First-principles data

Within Boltzmann equation in r2SCAN, with Ca's mass set to 173, Zn2CaSrO4 (P21/c) (temperature: 300, mass of: Ca, mass: 173.0) is found to have a share of the lattice thermal conductivity that is tunnelling between modes at 300 K by the Boltzmann equation in r2SCAN, with one element's mass changed of 23.79 %, a share of the heat-carrying phonons' scattering that is by four-phonon collisions at 300 K by the Boltzmann equation in r2SCAN, with one element's mass changed of 7.5 %, a free path beyond which half of the heat is carried at 300 K by the Boltzmann equation in r2SCAN, with one element's mass changed of 17.2 nm, a lattice thermal conductivity along a at 300 K by the Boltzmann equation in r2SCAN, with one element's mass changed of 2.48 W/(m K), a lattice thermal conductivity along b at 300 K by the Boltzmann equation in r2SCAN, with one element's mass changed of 1.77 W/(m K) and a lattice thermal conductivity along c at 300 K by the Boltzmann equation in r2SCAN, with one element's mass changed of 2.00 W/(m K).
MgK4P14 (P1) (spin polarization neglected) was studied in r²SCAN, where its volume equals 27.6 Å³ per atom.
Within full matrix elements in PBEsol, on HSE06's bands, AlTe (P-3m1) (carriers: electrons) is found to have an electron mobility from full matrix elements of 79 cm²/(V s).
Zn2SiO4 (I-42d) was studied in HSE06, where its theoretical band gap equals 4.73 eV. In the lab, Zn2SiO4 (willemite, R-3) shows a band gap of 5.4 eV.
InP was studied in HSE06+D3, of the electrons alone, at long wavelengths, where its birefringence equals 0.000 and its refractive index equals 2.978. When it is measured, the refractive index is 3.41 (at the band-gap energy).
VCo2O4 (P41) was studied in r2SCAN+U, where its shear modulus equals 62 GPa and its Young's modulus equals 168 GPa.
Ba2ZnN2 (I4/mmm) was studied in derived from AMSET without the carriers' screening of phonons (r2SCAN's bands fitted to HSE06's, with spin-orbit coupling), and from the phonons' Boltzmann equation (r2SCAN), where its peak figure of merit with electrons at 300 K for the calculated lattice equals 0.03.
RhTaGe (F-43m) was studied in r2SCAN+rVV10, where its theoretical band gap equals 1.32 eV.